DFT results

According to DFT (LDA), Pb7Bi4Se13 (C2/m) (uniaxial strain ∥ [100]: +0.5%) has an average electron effective mass of 0.12 m_0.
At the DFT (LDA) level, ordered W0.5Mo0.5Te2 (P-6m2) (ε_biax = -2.25% in the (0001) plane) shows an average electron effective mass of 0.40 m_0.
At the DFT-PBEsol level, Ga3P2N (Cc) (uniaxial strain ∥ [100]: +2%) shows an average electron effective mass of 0.11 m_0.
At the DFT (LDA) level, Cd2MnSeTe2 (Imm2) (ε_biax = -1% in the (001) plane) (remark: doubtful: the gap is so narrow that the bands may be inverted) shows an average electron effective mass of 0.04 m_0.
According to SCAN, SiCO4 (Cmmm) has an average electron effective mass of 0.55 m_0.
According to PW91, Mg2CdCaS4 (Cm) has an average electron effective mass of 0.26 m_0.
According to rev-vdW-DF2, K2CdF2Br2 (P4/mmm) (in the K2CdF2I2 lattice) has an average electron effective mass of 0.47 m_0.
According to DFT-r2SCAN, cubic calcium zirconium oxide (P = 3 GPa) has an average electron effective mass of 0.52 m_0.
At the DFT-PBE level, Li4NCl (R-3m) (ε_biax = -3% in the (0001) plane) shows an average electron effective mass of 0.49 m_0.
According to DFT-PBEsol, Mg2SnSiO6 (R3) (uniaxial strain ∥ [0001]: -1.5%) has an average electron effective mass of 0.38 m_0.
At the DFT (LDA) level, CsRbSnF6 (P3m1) ((10-10) biaxial strain, ε_∥ = +2%, ε_⊥ = 0) shows an average electron effective mass of 0.67 m_0.
According to RPBE, Al3PAs2 (P3m1) has an average electron effective mass of 0.34 m_0.
At the DFT (LDA) level, Pb2ZrSnO6 (I4mm) shows an average electron effective mass of 0.32 m_0.
According to LAK, In5Cl9 (R-3c) has an average electron effective mass of 0.59 m_0.
According to DFT-PBEsol, ordered Zr0.75Hf0.25O2 (C2/c) has an average electron effective mass of 0.80 m_0.
At the DFT-r2SCAN level, Hf2ZrTiO8 (C222) shows an average electron effective mass of 0.97 m_0.
According to rev-vdW-DF2, Al2Ge2O5 (P-3m1) (in the Sc2Ge2O5 lattice) has an average electron effective mass of 0.26 m_0.
According to DFT (LDA), Cd3Mg4S4Se3 (R3m) (ε_biax = -1.2% in the (11-20) plane) has an average electron effective mass of 0.16 m_0.
At the DFT-PBE level, BaAl2HfO6 (R32) (P = 6 GPa) shows an average electron effective mass of 0.54 m_0.
At the LAK level, Hf2SnSiO8 (I-4m2) (ε_biax = +3% in the (001) plane) shows an average electron effective mass of 0.56 m_0.
According to rVV10, Ca2BiNbO6 (Pmm2) has an average electron effective mass of 2.06 m_0.
At the DFT-PBE level, CaLa4ZnSe8 (I-4) shows an average electron effective mass of 0.27 m_0.
At the optB88-vdW level, Pb2TiHfO6 (Pmm2) (ε_biax = -3% in the (001) plane) (remark: doubtful) shows an average electron effective mass of 1.14 m_0.
According to DFT (LDA), Li2SiO3 (dilithium metasilicate) (Cmc21) (ε_biax = -0.8% in the (100) plane) has an average electron effective mass of 0.57 m_0.
At the PBE+U level, Pb3ZrTi2O9 (Pm) (+1.6% biaxial strain in the (010) plane) shows an average electron effective mass of 0.35 m_0.
According to DFT-PBE, ordered Hf0.25Ti0.75O2 (Cm) (ε_biax = +2% in the (100) plane) has an average electron effective mass of 0.66 m_0.
At the rev-vdW-DF2 level, ZrPtS4 (P2/m) ((100) biaxial strain, ε_∥ = +1.5%, ε_⊥ = 0) shows an average electron effective mass of 0.44 m_0.
According to GLLB-SC, β-disodium disulfide (P63/mmc) (ε_biax = +3% in the (0001) plane) has an average electron effective mass of 0.68 m_0.
According to DFT-PBEsol, fluorite zirconium oxide has an average electron effective mass of 0.80 m_0.
According to GFN1-xTB (tight binding), GeSi9 (R3m) (+1% uniaxial strain along [1-100]) has an average electron effective mass of 0.34 m_0.
According to rSCAN, InGa2PAs2 (Imm2) (ε_biax = -3% in the (001) plane) has an average electron effective mass of 0.07 m_0.
At the DFT (LDA) level, Sn2Zn3SeTe4 (Cm) (remark: doubtful: the gap is so narrow that the bands may be inverted) shows an average electron effective mass of 0.32 m_0.